gas-phase reaction WF6 + SiH3NHSiH3 → W(N(SiH3)2)F5 + HF, second reactant: a molecular model of an imide bridge; surface modeled: silicon nitride; ωB97X-D3(BJ); 298 K reaction entropy at 1 bar: -15.3 J/(mol K)